r²SCAN+rVV10 predicts that a neutral Bi atom on Ge's site in Cl-covered Ge(001)-2×1 (1.28 nm² cell) (remark: this method missed its lab check) has a ΔE_seg(9→1), site Cl lost to the gas phase as ½ Cl2, negative = favourable of -0.38 eV.